Calculated properties

formula & symmetry & functional & remark & top zone-centre optical mode [cm-1] \\
\hline
tetragonal ordered TiIn$_{0.8}$Ga$_{0.2}$ & P4/mmm, no. 123 & DFT (PBEsol) & without LO-TO splitting & 260 \\
cubic NNi$_{6}$Zn$_{2}$ & Fm$\bar{3}$m, no. 225 & DFT (PBEsol) & without LO-TO splitting & 636 \\
monoclinic CaLa$_{2}$Ru & C2/m, no. 12 & DFT (PBEsol) & without LO-TO splitting & 181 \\
SrCu4Ga4 & I4/m & DFT (PBEsol) & without LO-TO splitting & 277 \\
Cd4HgSeTe4 & Cm & Stillinger-Weber (force field) & without LO-TO splitting & 234 \\
monoclinic ordered TiS$_{0.5}$Te$_{1.5}$ & Pm, no. 6 & rVV10 & without LO-TO splitting & 310 \\
Ca2Pd3Sb2 & C2/m & PET-MAD-S 1.6 (machine-learned potential) & without LO-TO splitting & 222 \\
CaMgIn & P4/nmm & BEEF-vdW & without LO-TO splitting & 229 \\
tetragonal Al$_{2}$InZn$_{2}$ & I4/mmm, no. 139 & DFT (PBEsol) & without LO-TO splitting & 302 \\
trigonal CoFe$_{2}$Ni$_{3}$ & P$\bar{3}$m1, no. 164 & DFT (PBEsol) & without LO-TO splitting & 296 \\
tetragonal Co$_{2}$Ge$_{2}$Zr & I4/mmm, no. 139 & DFT (PBEsol) & without LO-TO splitting & 337 \\
orthorhombic ordered Cd$_{0.4}$Hg$_{0.6}$S$_{0.6}$Se$_{0.4}$ & Imm2, no. 44 & PET-MAD-S 1.6 (machine-learned potential) & without LO-TO splitting & 254 \\
Ge3Si2C & I-4m2 & DFT (PBEsol) & without LO-TO splitting & 536 \\
monoclinic Al$_{2}$As$_{3}$In & Cc, no. 9 & DFT (PBEsol) & without LO-TO splitting & 354 \\
Sn5S6Se4 & C2/m & rVV10 & without LO-TO splitting & 291 \\
orthorhombic Ge$_{2}$YZn$_{2}$ & Cmcm, no. 63 & PET-MAD-S 1.6 (machine-learned potential) & without LO-TO splitting & 216 \\